First-principles data

## Sn4H8N2S2 [C2/c]
r²SCAN+rVV10 results
bulk elastic modulus: 10 GPa

## CaYFe2O5 [No. 123]
PET-OMat-S (machine-learned potential) results
bulk elastic modulus: 122 GPa

## AgAl2Te4 [No. 111]
DFT-PBEsol results
bulk elastic modulus: 33 GPa

## Y4Co2Sn5 [No. 12]
SevenNet-0 (machine-learned potential) results
bulk elastic modulus: 73 GPa

## ScSCl [No. 160]
rev-vdW-DF2 results
bulk elastic modulus: 20 GPa

## CuIn3P2Te2 [No. 115]
PET-MAD-S 1.6+D3(BJ) (machine-learned potential) results
bulk elastic modulus: 58 GPa

## CaMgCo4 [No. 216]
SevenNet-0 (machine-learned potential) results
bulk elastic modulus: 99 GPa

## Cu2ZnBr2I2 [P1]
hybrid DFT (HSE06) results
bulk elastic modulus: 20 GPa